Calculated properties

BuSH adsorbed on bare C54-TiSi2(001), coverage 0.64 per nm², intact | optB88-vdW (remark: the thin slab distorts; the surface is metastable, as it has a lower form) | shortest bond from adsorbate S to surface Ti 2.58 Å
PhSH adsorbed on TiN(111), with a full layer of O in the places of the next N, coverage 1.08 per nm², intact | vdW-DF2 (remark: the slab relaxes otherwise than in r2SCAN+rVV10; an idealized termination) | shortest bond from adsorbate S to surface Ti 2.58 Å